Calculated properties

crystal, space group, method, free-carrier plasma frequency ω_p [eV]
Mg3Cu2Sn3, #44, "r2SCAN, from the optical spectrum", 5.73